{"compound": "RuSi3", "space_group": "No. 15", "method": "r²SCAN", "volume [Å³ per atom]": 14.1}
{"compound": "AuBO2", "space_group": "No. 14", "method": "r²SCAN", "density [g/cm3]": 7.18, "formation energy ΔE_cp relative to the most competing phases [meV per atom]": 125, "atomization energy per atom [eV/atom]": 5.32}